Simulation summary

## C15 NbCr2, at 1.5 GPa
SCAN results
electronic density of states near the Fermi level (within about 0.2 eV): 1.043 states/eV per atom

## CrNiCo4Al2 in No. 166
LDA+SOC results
electronic density of states near the Fermi level (within about 0.2 eV): 1.314 states/eV per atom
maximum atom-resolved spin moment: 1.259 μ_B
largest absolute orbital contribution to an atom's magnetic moment: 0.043 μ_B

## Nb3Ru2Mo2 in R-3m
r2SCAN results
electronic density of states near the Fermi level (within about 0.2 eV): 0.866 states/eV per atom
Hill shear modulus: 96.85 GPa
VRH Young's modulus: 256.0 GPa
elastic stiffness constant C11: 365.9 GPa
elastic stiffness constant C12: 177.6 GPa
elastic stiffness constant C13: 178.7 GPa

## Ce2CuRuSi2 in P-4m2
LDA results
electronic density of states near the Fermi level (within about 0.2 eV): 2.384 states/eV per atom
degree of spin polarisation around EF: 24.70 %
maximum atom-resolved spin moment: 0.295 μ_B